compound & space group & system & theory & result \\
\hline
SnPbSSe(11$\bar{2}$0) slab & R3m, no. 160 & slab thickness = 6.4 Å & GGA-PBE & ionisation energy 4.38 eV \\
Ag6BiSbSe6 & R3 & - & LAK & electron effective mass 0.44 m_e \\
Ni & Fm-3m & (001) surface, 3.5 Å film & GGA-PBEsol & net magnetization 0.68 μ_B/atom \\
Rb$_3$BrI$_2$ & P4/mmm, no. 123 & - & GGA-PBEsol & unit-cell edge length a 4.266 Å; unit cell dimension c 12.81 Å; ρ$_{calc}$ 4.204 g/cm^3; average nearest-neighbor distance 3.675 Å; shortest interatomic distance d$_{min}$ 3.618 Å \\